{"formula": "Si dangling bond back-bonded to three O atoms near the SiO2/Si(001) interface", "case": "3.1 Å into the amorphous SiO2 from interface 1, total charge 0, reaction: Si• + HF → Si-F + H", "xc": "HISS", "remark": "one path at one site in one model; the products have a lower arrangement; not checked against measurements", "reverse barrier [eV]": 1.91, "reaction energy (final less initial state) [eV]": -0.88}